First-principles data

crystal	symmetry	case	functional	result
HfCoSi	P4/nmm	(100) slab, 9.2 Å thick layer	HISS	calculated band gap 0.0 eV
A15 Nb3Pb	Pm-3n	-	HSE06	electronic DOS in a window of about ±0.4 eV centered on the Fermi energy 0.937 states/eV per atom